Simulation summary

Compound & Symmetry & System & Theory & Electronic DOS in a window of about ±0.2 eV centered on the Fermi energy [states/eV per atom] \\
\hline
VTiSi4(010) & Amm2, orthorhombic & slab thickness = 3.4 Å & WC & 1.124 \\